DFT results

MgTlO6I [P312], (11-20) surface, 5.2 Å film / optPBE-vdW / ionization potential 7.5 eV